Computed values

When perovskite BaTiO3 with 4 La for Ba and 4 Sc for Ti in 8 formula units (one quasi-random cell, stress-free, space group Cc, pseudocubic axes a ≤ b ≤ c, single domain at 0 K and fixed strain) is calculated with DFT (LDA) (remark: the same calculation in r2SCAN+rVV10 missed its lab check; the cell is polar, so this may be a frozen ferroelectric's response), the lowest principal static permittivity is 48.0, the middle principal static permittivity is 54.0 and the highest principal static permittivity is 60.2.
When a rutile cell of 16 TiO2 formula units in which 1 Zn and 2 Ta occupy Ti sites (T = 0 K, single domain, strain fixed at the zero-stress geometry, most favorable configuration found, SG Cm, ideal rutile cell axes, a ≤ b) is calculated with DFT (LDA) (remark: the same calculation in r2SCAN+rVV10 missed its lab check; the rutile cell can't hold a distortion that may lower it; a very soft mode makes the permittivity uncertain along one axis; functionals disagree on how polar it is; the cell is polar, so this may be a frozen ferroelectric's response; undoped rutile TiO2 comes out much too soft), the lowest principal static permittivity is 121, the middle principal static permittivity is 180 and the highest principal static permittivity is 520.
We ran DFT (LDA) on KNbO3 crystallized in a perovskite lattice (epitaxial (110) film at 0% misfit strain, R3m symmetry, apc ≤ bpc, single-domain state at 0 K, strain held fixed) (remark: the same calculation in r2SCAN+rVV10 missed its lab check; the cell is polar, so this may be a frozen ferroelectric's response; one mode may be slightly unstable) and found that its lowest principal static permittivity is 48.9, its middle principal static permittivity is 86.2 and its highest principal static permittivity is 86.8.
We ran DFT-PBEsol on perovskite CaTiO3 with 4 Na for Ca and 4 Nb for Ti in 8 formula units (one quasi-random cell, stress-free, space group P1, pseudocubic axes a ≤ b ≤ c, single domain at 0 K and fixed strain) (remark: the same calculation in r2SCAN+rVV10 missed its lab check; the perovskite cell's tilts and polarity may come from its cation order; the cell is polar, so this may be a frozen ferroelectric's response; r2SCAN+rVV10 overestimates undoped CaTiO3's permittivity) and found that its lowest principal static permittivity is 91.5, its middle principal static permittivity is 124 and its highest principal static permittivity is 191.
When rutile TiO2 with 2 In for Ti and 1 O vacancy in 16 formula units (lowest arrangement found, stress-free, space group P1, the ideal rutile cell's axes a ≤ b, single domain at 0 K and fixed strain) is calculated with r2SCAN+rVV10 with PBEsol's Born charges and ε∞ (remark: this method missed its lab check; the rutile cell can't hold a distortion that may lower it; undoped rutile TiO2 comes out much too soft), the lowest principal static permittivity is 34.4, the middle principal static permittivity is 81.2 and the highest principal static permittivity is 150.
We ran DFT (LDA) on a perovskite BaTiO3/BaSnO3 (001) superlattice (2 and 2 cation planes in turn, stress-free, space group Amm2, pseudocubic axes a ≤ b, single domain at 0 K and fixed strain) (remark: the same calculation in r2SCAN+rVV10 missed its lab check; its symmetry isn't settled) and found that its lowest principal static permittivity is 22.8, its middle principal static permittivity is 30.3 and its highest principal static permittivity is 30.5.
When a rutile cell of 12 TiO2 formula units in which 2 Mg and 4 Sb occupy Ti sites (lowest arrangement found, stress-free, space group Pmmn, the ideal rutile cell's axes a ≤ b, single domain at 0 K and fixed strain) is calculated with r2SCAN+rVV10 with PBEsol's Born charges and ε∞ (remark: this method missed its lab check; undoped rutile TiO2 comes out much too soft), the lowest principal static permittivity is 21.2, the middle principal static permittivity is 31.5 and the highest principal static permittivity is 34.2.
We ran r2SCAN+rVV10 with PBEsol's Born charges and ε∞ on a perovskite BaTiO3/BaZrO3 (111) superlattice (3 and 1 cation planes in turn, stress-free, space group Cm, pseudocubic axes a ≤ b ≤ c, single domain at 0 K and fixed strain) (remark: this method missed its lab check; functionals give different space groups; the cell is polar, so this may be a frozen ferroelectric's response) and found that its lowest principal static permittivity is 48.3, its middle principal static permittivity is 92.8 and its highest principal static permittivity is 164.
We ran r2SCAN+rVV10 with PBEsol's Born charges and ε∞ on Sr5Ti4O13 Ruddlesden–Popper phase, 2 Al_Ti + 1 V_O per 2 f.u. (most stable configuration found, fully relaxed (zero stress), space group C2, RP cell axes ordered a ≤ b, single domain, clamped, 0 K) (remark: this method missed its lab check; the cell is polar, so this may be a frozen ferroelectric's response) and found that its lowest principal static permittivity is 30.5, its middle principal static permittivity is 88.4 and its highest principal static permittivity is 89.8.
We ran r2SCAN+rVV10 with PBEsol's Born charges and ε∞ on rs-MgO (16-f.u. supercell, 4 Mg replaced with Cd) (single quasirandom supercell, lattice fixed at its zero-stress parameters, P1 symmetry, a ≤ b ≤ c in pseudocubic notation, single-domain state at 0 K) (remark: this method missed its lab check; r2SCAN+rVV10 misses the rise in permittivity seen in real (Be,Mg)O films) and found that its lowest principal static permittivity is 13.5, its middle principal static permittivity is 14.8 and its highest principal static permittivity is 15.4.
We ran r2SCAN+rVV10 with PBEsol's Born charges and ε∞ on Ruddlesden-Popper Sr5Ti4O13 with 2 La for Sr and 2 Al for Ti in 2 formula units (lowest arrangement found, stress-free, space group P-1, the ideal Ruddlesden-Popper cell's axes a ≤ b, single domain at 0 K and fixed strain) (remark: this method missed its lab check; its symmetry isn't settled) and found that its lowest principal static permittivity is 28.6, its middle principal static permittivity is 65.0 and its highest principal static permittivity is 65.1.
We ran DFT-PBEsol on Ruddlesden-Popper Ba4Ti3O10 (stress-free, space group Fmm2, the ideal Ruddlesden-Popper cell's axes a ≤ b, single domain at 0 K and fixed strain) (remark: the same calculation in r2SCAN+rVV10 missed its lab check; functionals disagree over twofold along one direction; the cell is polar, so this may be a frozen ferroelectric's response) and found that its lowest principal static permittivity is 39.1, its middle principal static permittivity is 45.8 and its highest principal static permittivity is 71.7.
We ran DFT (LDA) on perovskite SrZrO3 with Sr partly replaced by 1 Bi and 1 K in 8 formula units (lowest-energy config. found, stress = 0, SG Pm, pseudocubic a ≤ b ≤ c, single domain, 0 K, const. strain) (remark: the same calculation in r2SCAN+rVV10 missed its lab check; functionals give different space groups; the cell is polar, so this may be a frozen ferroelectric's response) and found that its lowest principal static permittivity is 39.7, its middle principal static permittivity is 41.2 and its highest principal static permittivity is 49.8.
When TiO2 in the rutile structure with Zn on 1 of the Ti sites and H on 2 of the interstitial sites in 16 formula units (stress-free P1 phase, most stable arrangement tested, ideal rutile frame with a ≤ b, single-domain state at fixed strain and 0 K) is calculated with DFT-PBEsol (remark: the same calculation in r2SCAN+rVV10 missed its lab check; the rutile cell can't hold a distortion that may lower it; a very soft mode makes the permittivity uncertain along one axis; functionals disagree over twofold along one direction; functionals disagree on whether it's polar; the cell is polar, so this may be a frozen ferroelectric's response; undoped rutile TiO2 comes out much too soft), the lowest principal static permittivity is 124, the middle principal static permittivity is 193 and the highest principal static permittivity is 600.
When perovskite CaTiO3 with 2 substitutional Na_Ca and 1 V_O in 8 formula units (stress-free P1 cell, most stable ordering found, pseudocubic frame with a ≤ b ≤ c, single-domain state at 0 K, strain held fixed) is calculated with DFT (LDA) (remark: the same calculation in r2SCAN+rVV10 missed its lab check; the perovskite cell's tilts and polarity may come from its cation order; the cell is polar, so this may be a frozen ferroelectric's response; r2SCAN+rVV10 overestimates undoped CaTiO3's permittivity), the lowest principal static permittivity is 64.5, the middle principal static permittivity is 90.6 and the highest principal static permittivity is 163.
When perovskite SrHfO3 with 1 Na for Sr and 1 F for O in 8 formula units (lowest arrangement found, stress-free, space group Pm, pseudocubic axes a ≤ b ≤ c, single domain at 0 K and fixed strain) is calculated with DFT (LDA) (remark: the same calculation in r2SCAN+rVV10 missed its lab check), the lowest principal static permittivity is 24.1, the middle principal static permittivity is 26.5 and the highest principal static permittivity is 29.1.
We ran DFT-PBEsol on perovskite SrZrO3 with 1 substitutional Ca_Zr and 1 V_O in 8 formula units (stress-free P1 cell, most stable ordering found, pseudocubic frame with a ≤ b ≤ c, single-domain state at 0 K, strain held fixed) (remark: the same calculation in r2SCAN+rVV10 missed its lab check; a very soft mode makes the permittivity uncertain along one axis; the cell is polar, so this may be a frozen ferroelectric's response) and found that its lowest principal static permittivity is 31.3, its middle principal static permittivity is 36.5 and its highest principal static permittivity is 50.9.
When TiO2:P,N (rutile, 1 P_Ti + 1 N_O in 16 f.u.) (T = 0 K, single domain, strain fixed at the zero-stress geometry, most favorable configuration found, SG Cm, ideal rutile cell axes, a ≤ b) is calculated with DFT (LDA) (remark: the same calculation in r2SCAN+rVV10 missed its lab check; the rutile cell is partly reconstructed; the rutile cell can't hold a distortion that may lower it; the cell is polar, so this may be a frozen ferroelectric's response; undoped rutile TiO2 comes out much too soft), the lowest principal static permittivity is 58.6, the middle principal static permittivity is 73.4 and the highest principal static permittivity is 137.
We ran r2SCAN+rVV10 with PBEsol's Born charges and ε∞ on anatase TiO2 with 2 La for Ti and 1 W for Ti in 8 formula units (lowest arrangement found, stress-free, space group P1, the ideal anatase cell's axes a ≤ b, single domain at 0 K and fixed strain) (remark: this method missed its lab check; the anatase cell is probably only metastable; the anatase cell is partly reconstructed; another form of the cell is lower in this method) and found that its lowest principal static permittivity is 13.9, its middle principal static permittivity is 17.8 and its highest principal static permittivity is 24.7.
When CaTiO3 (perovskite, 8 f.u. cell, 1 In in place of Ti, 1 F in place of O) (stress-free P1 cell, most stable ordering found, pseudocubic frame with a ≤ b ≤ c, single-domain state at 0 K, strain held fixed) is calculated with DFT (LDA) (remark: the same calculation in r2SCAN+rVV10 missed its lab check; functionals disagree on how polar it is; the cell is polar, so this may be a frozen ferroelectric's response; r2SCAN+rVV10 overestimates undoped CaTiO3's permittivity), the lowest principal static permittivity is 91.8, the middle principal static permittivity is 104 and the highest principal static permittivity is 218.